crystal, system, method, remark, mean length of the bonds involved in the stretch [Å]
α-cristobalite SiO2(101) with 4.9 single silanols per nm², "band of the Si-O stretch of O bonded to C and Si (mixed with the symmetric Si-C stretch of CH3 bonded to Si; one mode per cell) at the reacting site after the step O-H* + SiMe3(OEt) → O-SiMe2(OEt)* + CH4, 1.6 nm² cell", PBEsol, the product may have lower forms, 1.700
amorphous InGaZnO4 with 6.9 OH per nm², "band of the Al-O stretch of O bonded to Al and two Zn (one mode per cell) at the reacting site after the step O-AlCl2* + H2O → O-AlCl(OH)* + HCl (earlier: AlCl3 monomer binds at O-H and loses Cl as HCl), 1.2 nm² cell", PBEsol, "one small patch, and a learned potential made the glass; the product may have lower forms", 1.745